{"formula": "free-standing (111) slab of polar orthorhombic (Pca21) Hf0.5Zr0.5O2 with 5 cation layers", "case": "polar axis c, Hf and Zr in alternate planes, with 3 H2O taken up on each face per 45 Å² cell", "xc": "r²SCAN+rVV10", "remark": "not checked against measurements; sensitive to the arrangement of H", "vacuum level on the side the polarization points toward minus that on the opposite side [eV]": -1.80, "ionization energy shift with respect to the bare film (referenced to the bulk band edge, average of both faces) [eV]": -0.74}
{"formula": "free-standing (001) slab of polar orthorhombic (Pca21) HfO2 with 6 cation layers", "case": "polar axis c, with 1 HCl taken up on each face per 26 Å² cell, faces named by its polarization as cut", "xc": "LDA on r²SCAN+rVV10 geometries", "remark": "not checked against measurements; the film left that phase as it relaxed, and what it became depends on the search; sensitive to the arrangement of H", "vacuum level on the side the polarization points toward minus that on the opposite side [eV]": 0.57}
{"formula": "free-standing (101) slab of polar orthorhombic (Pca21) ZrO2 with 8 cation layers", "case": "polar axis c, at +3% biaxial strain, bare", "xc": "PBEsol on r²SCAN+rVV10 geometries", "remark": "not checked against measurements; it may have no barrier to the lower form; only metastable", "vacuum level on the side the polarization points toward minus that on the opposite side [eV]": -0.80}